## HgHo<sub>2</sub>O<sub>4</sub> in C2/m
r²SCAN results
modulus of rigidity (G): 55 GPa
modulus of elasticity: 144 GPa